1. bare Ru(0001) surface, C atom (in C3NiO3; bonded to O and Ni) of the adsorbed product of the step Ni(CO)4 → Ni(CO)3* + CO*, at a coverage of 0.99/nm²: r²SCAN on r²SCAN+rVV10 geometries (remark: the product may have lower forms) ground-state q_Bader(C) 0.98 e, net Bader charge of the core-ionized carbon atom, core-hole charge included 0.34 e, extra electrons in the adsorbate's Bader volumes with the core hole relative to the ground state (overestimate of charge transfer) 0.96
2. clean Si(100)-p(2×2) with buckled dimers, C atom (bonded to 2 H, O and C; C-O 1.44 Å, C-C 1.51 Å; one of 3 alike) of intact adsorbed Si(OEt)4, at a coverage of 0.85/nm²: r²SCAN on r²SCAN+rVV10 geometries (remark: at best metastable, as a reacted form is lower) ground-state q_Bader(C) 0.52 e, net Bader charge of the core-ionized carbon atom, core-hole charge included -0.57 e, extra electrons in the adsorbate's Bader volumes with the core hole relative to the ground state (overestimate of charge transfer) 0.14, spread of initial-state C 1s binding-energy shifts over like sites (maximum minus minimum) 0.10 eV
3. am-HfO₂ with a surface OH concentration of 6.7 per nm², C atom (bonded to 2 H, O and C) of intact adsorbed EtOH, at a coverage of 0.84/nm²: r²SCAN on r²SCAN+rVV10 geometries (remark: one small patch, and a learned potential made the glass) ground-state q_Bader(C) 0.48 e, net Bader charge of the core-ionized carbon atom, core-hole charge included -0.60 e, extra electrons in the adsorbate's Bader volumes with the core hole relative to the ground state (overestimate of charge transfer) 0.13
4. amorphous SiO₂ after drying, with 1.4 free OH/nm² and exposed, strained Si centers, C atom (bonded to 3 H, and to Si of the surface) of intact adsorbed AlMe3, at a coverage of 0.69/nm²: r²SCAN on r²SCAN+rVV10 geometries (remark: one small patch, and a learned potential made the glass; the surface is metastable, as it has a lower form; partly dissociated, with a bond stretched by over 18%; at best metastable, as a reacted form is lower) ground-state q_Bader(C) -0.85 e, net Bader charge of the core-ionized carbon atom, core-hole charge included -1.47 e, extra electrons in the adsorbate's Bader volumes with the core hole relative to the ground state (overestimate of charge transfer) 0.19
5. bare Ir(111) surface, C atom (in CH3; bonded to 3 H, and to Ir of the surface) of the adsorbed product of the step NMe2* → NMe* + CH3* (earlier: NMe2 is adsorbed alone), at a coverage of 0.98/nm²: r²SCAN on r²SCAN+rVV10 geometries (remark: the product may have lower forms) ground-state q_Bader(C) -0.17 e, net Bader charge of the core-ionized carbon atom, core-hole charge included -1.10 e, extra electrons in the adsorbate's Bader volumes with the core hole relative to the ground state (overestimate of charge transfer) 0.71
6. (0001)-oriented α-Al₂O₃ with its surface hydroxylated to 15.3 bridging OH per nm², C atom (in a molecule with no bond to the surface; bonded to O and 2 C; one of 2 alike) of intact adsorbed acetylacetone (enol), at a coverage of 0.73/nm²: r²SCAN on r²SCAN+rVV10 geometries (remark: less sure, as electrons probably drifted into a level that the hole pulls down) net Bader charge of the core-ionized carbon atom, core-hole charge included -0.31 e, extra electrons in the adsorbate's Bader volumes with the core hole relative to the ground state (overestimate of charge transfer) 0.19
7. bare Rh(111) surface, C atom (bonded to O and Co, and to Rh of the surface; one of 2 alike) of intact adsorbed CoCp(CO)2, at a coverage of 1.01/nm²: r²SCAN on r²SCAN+rVV10 geometries (remark: at best metastable, as a reacted form is lower) ground-state q_Bader(C) 0.85 e, net Bader charge of the core-ionized carbon atom, core-hole charge included 0.14 e, extra electrons in the adsorbate's Bader volumes with the core hole relative to the ground state (overestimate of charge transfer) 1.05
8. bare Mo(110) surface, C atom (in C5H13O2Si; bonded to 2 H and 2 C) of reacted Si(nPr)(OMe)3 (split into C5H13O2Si (on Mo) and CH3O (on Mo)), at a coverage of 0.65/nm²: r²SCAN on r²SCAN+rVV10 geometries (remark: other products may be lower) ground-state q_Bader(C) 0.11 e, net Bader charge of the core-ionized carbon atom, core-hole charge included -1.06 e, extra electrons in the adsorbate's Bader volumes with the core hole relative to the ground state (overestimate of charge transfer) 0.48
9. 4H-SiC (space group P63mc), As on Si's site next to O on C's site, 4H polytype, charge +1, on the C site with 4 Si at 1.88 to 1.90 Å and the Si site with 4 C at 1.88 to 1.89 Å, atom: C with 3 Si at 1.85 to 1.90 Å and 1 As at 1.97 Å, 2.0 Å from the defect: r2SCAN C Bader charge q (ground state) -2.30 e, defect-induced change in the Bader charge on carbon 0.43 e